First-principles data

At the RPBE level, LaPbAlNbO₆ (F4̄3m) (biaxially strained by -4.5% in the (001) plane) shows a near-Fermi-level density of states (DOS, window half-width ≈ 0.2 eV) of 0.443 states/eV per atom.
According to PET-MAD-S 1.6 (machine-learned potential), trigonal Te has a wavenumber of the lowest-lying optical phonon at the Brillouin zone centre (negative if imaginary) of 84.36 cm⁻¹.
At the Stillinger-Weber (force field) level, ordered Hg₀.₅Cd₀.₅Se₀.₅Te₀.₅ (Pmm2) shows a volume of 30.8 Å3/atom.
At the LDA level, ordered Ta₀.₅Nb₀.₅Se₁.₅Te₀.₅ (P3m1) shows a volume of 21.8 Å3/atom.